{"formula": "a-SiO2/ML-MoS2", "case": "O atom (bonded to 2 Si at 1.62 to 1.65 Å with an angle of 119°; 2.7 Å from the defect's centre; 6.0 Å into the amorphous SiO2 from the other interface) at an O vacancy (charge 0; 7.6 Å into the amorphous SiO2 from the interface) in a stack", "xc": "r2SCAN ΔSCF on HSE06+D3(BJ) geometries", "remark": "atoms' shifts narrowly missed their lab check; one small model of the interface", "O 1s chemical shift from the average binding energy in the bulk-like region of the amorphous SiO2 in the absence of the defect [eV]": -0.27}
{"formula": "In-Ga-O in the amorphous phase (In:Ga at. ratio 1:5)", "case": "O atom (neighbours Ga at 1.81 Å (which has 4 O), Ga at 1.86 Å (4 O), Ga at 1.93 Å (5 O)), melt-quench model no. 5, without defects", "xc": "HSE06 ΔSCF on r2SCAN geometries", "remark": "not checked against measurements; a learned potential made the glass", "O 1s core-level shift (CLS) from the mean O binding energy in the pristine film [eV]": 0.02}
{"formula": "Ga2O3 with an amorphous structure", "case": "O atom (neighbours Ga at 1.85 Å (which has 4 O), Ga at 1.91 Å (5 O), Ga at 1.96 Å (5 O); 2.31 Å from the defect) at an O vacancy (charge +2; the missing O was bonded to 4 Ga; nearest metals Ga at 2.1 Å, Ga at 2.2 Å, Ga at 2.3 Å, Ga at 2.5 Å and Ga at 3.4 Å)", "xc": "r2SCAN ΔSCF", "remark": "not checked against measurements; a learned potential made the glass; without the cell's charged background, about 0.2 eV higher per unit of positive charge", "O 1s core-level shift (CLS) from the mean O binding energy in the pristine film [eV]": 0.66}
{"formula": "non-crystalline Al2O3 layer over a non-crystalline In3GaZn2O8 underlayer", "case": "O atom (bonded to 1 H at 1.00 Å and 2 In at 2.13 to 2.23 Å; bonded to the added H; 2.2 Å into the amorphous In3GaZn2O8 from the interface) at C on O's site with added H (charge +5; 0.7 Å into the amorphous In3GaZn2O8 from the interface) in a stack", "xc": "HSE06 ΔSCF", "remark": "atoms' shifts narrowly missed their lab check; one small model of the interface; includes a wider rearrangement of the stack; an unsure alignment; atoms move off their sites", "O 1s chemical shift from the average binding energy in the bulk-like region of the amorphous In3GaZn2O8 in the absence of the defect [eV]": 1.11}
{"formula": "amorphous HfO2 on amorphous InGaZnO4", "case": "O atom (bonded to 3 Hf at 2.06 to 2.12 Å; 3.3 Å from the defect's centre; 1.8 Å into the amorphous HfO2 from the interface) at interstitial O (charge -2; 1.1 Å into the amorphous InGaZnO4 from the interface) in a stack", "xc": "r2SCAN ΔSCF on HSE06 geometries", "remark": "atoms' shifts narrowly missed their lab check; one small model of the interface; includes a wider rearrangement of the stack; atoms move off their sites", "O 1s core-level shift relative to the same atom in the defect-free structure [eV]": -0.43}
{"formula": "clean wurtzite ZnO(10-10)", "case": "O atom (in C9H21O3Ti; bonded to C and Ti, and to Zn of the surface; one of 2 alike) of the adsorbed product of the step Ti(OiPr)4 → Ti(OiPr)3* + OiPr*, adsorbate coverage of 0.75 per nm²", "xc": "r2SCAN ΔSCF on r2SCAN+rVV10 geometries", "remark": "not checked against measurements; the product may have lower forms", "core-level O 1s binding-energy shift relative to O bonded to C and Ti in gaseous Ti(OiPr)4 [eV]": 0.17, "initial-state part of the O 1s shift (relative to O bonded to C and Ti in gaseous Ti(OiPr)4) [eV]": 1.36, "final-state (screening) part of the O 1s shift (relative to O bonded to C and Ti in gaseous Ti(OiPr)4) [eV]": -1.19}
{"formula": "OH-terminated amorphous InGaZnO4 (6.9 OH nm⁻²)", "case": "O atom (in C8H20N2OTa; bonded to H and Ta, and to Ga of the surface) of the adsorbed product of the step O-Ta(NtBu)(NEt2)2* + H2O → O-Ta(NtBu)(NEt2)(OH)* + HNEt2 (earlier: Ta(NtBu)(NEt2)3 binds at O-H and loses NEt2 as HNEt2), adsorbate coverage of 0.86 per nm²", "xc": "HSE06 ΔSCF on r2SCAN+rVV10 geometries", "remark": "not checked against measurements; one small patch, and a learned potential made the glass; the surface is metastable, as it has a lower form; the product may have lower forms", "O 1s XPS peak shift in binding energy, referenced to O with 2 bonded H neighbours in H2O vapour [eV]": -3.02}
{"formula": "amorphous Ga-Zn oxide (Ga:Zn = 2:1)", "case": "O atom (neighbours Ga at 1.79 Å (which has 4 O), Ga at 1.88 Å (4 O), Zn at 1.94 Å (4 O)), defect-free, quenched sample 8", "xc": "r2SCAN ΔSCF", "remark": "not checked against measurements; a learned potential made the glass", "O 1s core-level shift (CLS) from the mean O binding energy in the pristine film [eV]": -0.04}
{"formula": "In-Ga-O in the amorphous phase (In:Ga at. ratio 1:2)", "case": "O atom (of those within 4 Å) whose 1s level changes most at interstitial H (charge -1)", "xc": "HSE06 ΔSCF on r2SCAN geometries", "remark": "not checked against measurements; a learned potential made the glass; without the cell's charged background, about 0.2 eV higher per unit of positive charge; some sites include a lasting rearrangement of the glass; most sites probably have a lower form", "mean O 1s binding-energy shift of the 13 sites coordinated by 1 In and 2 Ga, referenced to the mean for O in the defect-free film [eV]": -0.30}
{"formula": "nitrided SiO2 on the polar faces of 4H-SiC", "case": "O atom (bonded to 2 Si at 1.59 to 1.60 Å with an angle of 138°; 4.8 Å from the defect's centre; 5.1 Å into the amorphous SiO2 from the interface at the Si face (0001) of 4H-SiC) at an O vacancy (charge 0; 2.3 Å into the amorphous SiO2 from the interface at the C face (000-1) of 4H-SiC) in a stack", "xc": "PBEsol ΔSCF on HSE06 geometries", "remark": "atoms' shifts narrowly missed their lab check; one small model of the interface", "O 1s core-level shift relative to the same atom in the defect-free structure [eV]": -0.01, "initial-state contribution to the O 1s core-level shift relative to the same atom without the defect [eV]": 0.02, "final-state contribution to the O 1s core-level shift relative to the same atom without the defect [eV]": -0.03}
{"formula": "monoclinic HfO2", "case": "complex formed by Sc on the Hf site and an interstitial H atom, charge 0, atom: O with 1 H at 0.99 Å, 2 Hf at 2.16 to 2.24 Å and 1 Sc at 2.19 Å, 1.0 Å from the defect", "xc": "PBEsol ΔSCF on r2SCAN geometries", "remark": "such values missed their lab check", "O 1s XPS chemical shift vs. the equivalent site in the defect-free crystal [eV]": 1.75, "O 1s XPS chemical shift vs. the mean of all oxygen sites in the defect-free crystal [eV]": 1.51}
{"formula": "adsorbate-free Cu (111) facet", "case": "O atom (bonded to C and Sn, and to Cu of the surface; one of 2 alike) of intact adsorbed Sn(OMe)4, adsorbate coverage of 1.14 per nm²", "xc": "r2SCAN ΔSCF on r2SCAN+rVV10 geometries", "remark": "not checked against measurements; partly dissociated, with a bond stretched by over 18%", "core-level O 1s binding-energy shift (relative to O bonded to C and Sn in gaseous Sn(OMe)4, after adding the adsorbate-free surface's work function) [eV]": -2.09, "initial-state part of the O 1s shift (relative to O bonded to C and Sn in gaseous Sn(OMe)4, after adding the adsorbate-free surface's work function) [eV]": 0.47, "final-state (screening) part of the O 1s shift (relative to O bonded to C and Sn in gaseous Sn(OMe)4, after adding the adsorbate-free surface's work function) [eV]": -2.56}